{"formula": "orthorhombic Zr₃Co₃Zn₂Hg", "sg": "Amm2, orthorhombic", "case": "Amm2 ordering, 50% unlike pairs", "xc": "DFT-HSE06", "remark": "doubtful: it includes the strain energy of another functional's geometry", "E_rel (reference: Amm2 ordering, 33% unlike pairs) [meV per atom]": -53.88}